- hexagonal PtSSc$_{6}$Se [#174]: HSEsol N(E) within ~0.4 eV of E$_{F}$ 0.714 states/eV per atom, largest normal-mode wavenumber at the simulation cell's Brillouin-zone center 283.6 1/cm, formation energy referenced to the P-62m phases of Sc$_{6}$PtSe$_{2}$ and Sc$_{6}$PtS$_{2}$ 1.364 meV/atom
- Ti2Pd2Au2InAl [P-4m2]: r²SCAN N(E) within ~0.4 eV of E$_{F}$ 0.549 states/eV per atom
- tetragonal intermetallic ScPd$_{2}$Ni [#123], $\mathrm{V_{Pd}}^{0}$ center, 32-atom supercell: HSE (remark: doubtful: the cells may be in different spin or electronic states, so their differences needn't come from the stated change) N(E) within ~0.4 eV of E$_{F}$ 0.227 states/eV per atom, spin polarisation near the Fermi level -40.34 %, cell spin magnetic moment 5.821 μ_B, maximum atom-resolved spin moment 0.902 μ_B
- tetragonal intermetallic PtRu$_{3}$Al$_{4}$ [#123]: r²SCAN N(E) within ~0.4 eV of E$_{F}$ 0.545 states/eV per atom
- orthorhombic SrTiB$_{4}$ (strontium titanium boride) [#65]: GGA-PBEsol N(E) within ~0.4 eV of E$_{F}$ 0.323 states/eV per atom
- rhombohedral intermetallic La$_{8}$Ir$_{3}$RhAu$_{3}$ [#166], $\mathrm{V_{Ir}}^{0}$ center, 30-atom supercell: BLYP N(E) within ~0.4 eV of E$_{F}$ 0.731 states/eV per atom
- orthorhombic FrGaP (francium gallium phosphide) [#71], $\mathrm{Si_{P}}$ center, doped with 16.7% silicon: HSE N(E) within ~0.4 eV of E$_{F}$ 0.189 states/eV per atom
- tetragonal intermetallic Ba$_{4}$AuGa [#123], $\mathrm{La_{Ba}}$ center (next to 5 Ba and 4 Ga), site fraction 1/16: HISS N(E) within ~0.4 eV of E$_{F}$ 0.826 states/eV per atom
- cubic intermetallic PtAu$_{7}$ [#225], $\mathrm{V_{Pt}}^{0}$ center, 32-atom supercell: GAM N(E) within ~0.4 eV of E$_{F}$ 0.285 states/eV per atom
- tetragonal intermetallic Sr$_{2}$Ag$_{3}$AlSn$_{4}$ [#115], $\mathrm{V_{Ag}}^{0}$ center (5-fold site), 30-atom supercell: GGA-PBEsol N(E) within ~0.4 eV of E$_{F}$ 0.319 states/eV per atom
- Sn4S3Se3Te2 [Pm], As substituting for S (site 3 of 3), 1 in 6: r2SCAN+D3(BJ) N(E) within ~0.4 eV of E$_{F}$ 0.204 states/eV per atom
- Zr8ZnN4 [P-1], neutral Zr vacancy (site 1 of 2), 26-atom cell: HSE N(E) within ~0.4 eV of E$_{F}$ 0.464 states/eV per atom